Calculated properties

Within rVV10, CaTiN2 (space group P3m1) is found to have a hole mass (harmonic mean over directions) of 0.714 m_e.
Within LDA, Zr2Sn3Se10 (space group C2/m) (+0.8% uniaxial strain along [010]) is found to have a volume of 25 Å³/atom.
Within PBEsol, lanthanum dicarbide (LaC2) (space group C2/m, monoclinic) (lattice parameters set to YC2 values) is found to have a mean distance to the nearest neighbour of 1.734 Å and a mean distance from the La site to its 9 nearest neighbours of 2.608 Å.
Within HSE06, UPdCu4 (space group F-43m, cubic) is found to have a formation energy of -0.1 eV/atom.
IrGa2Al6 (space group P-62m, hexagonal) was studied in HSE06 (remark: without LO-TO splitting), where its highest zone-center phonon equals 335 cm-1.
V2CrCu (space group P4/mmm, tetragonal) was studied in r2SCAN, where its density of states within about 0.2 eV of the Fermi level equals 0.949 states/eV per atom, its mean Fermi velocity equals 2.483 10⁵ m/s, its shear modulus (Hill average) equals 73.00 GPa, its Young's modulus (Hill average) equals 196.4 GPa, its elastic constant C11 equals 328.1 GPa and its elastic constant C12 equals 124.1 GPa.
TiMnCo4 (space group F-43m) (+3% biaxial strain in the (001) plane) was studied in r2SCAN (remark: doubtful), where its density of states within about 0.2 eV of the Fermi level equals 0.913 states/eV per atom, its spin polarisation near the Fermi level equals -52.86 % and its largest spin moment on one atom equals 3.586 μB.
CaPS3 (space group R-3) was studied in PET-OMat-S+D3(BJ) (machine-learned potential), where its shear modulus (Hill average) equals 15.82 GPa, its Young's modulus (Hill average) equals 39.62 GPa, its elastic constant C11 equals 73.49 GPa, its elastic constant C12 equals 28.01 GPa, its elastic constant C13 equals 9.98 GPa and its elastic constant C33 equals 29.39 GPa.